MgSiO$_{3}$ in non-crystalline form, one He atom, at rest in the lowest-energy site of one cell, centered 2.64 Å from the nearest atom of the pristine glass, shortest contact He–O 2.67 Å; r2SCAN+rVV10 (remark: a learned potential made the glass); atoms-in-molecules (AIM) charge on helium -0.02 e; largest atomic displacement u$_{max}$ (glass atoms only) 0.03 Å; host strain energy 0.00 eV